DFT results

Co in Fm-3m, step along [010] on the (100) surface, unreconstructed, one layer high, from the vicinal (501) surface with terraces 8.7 Å wide; r²SCAN+rVV10 on rescaled PBEsol geometries (remark: this method missed its lab check); E_step per period along the step 636 meV; step formation energy β per unit length 181.6 meV/Å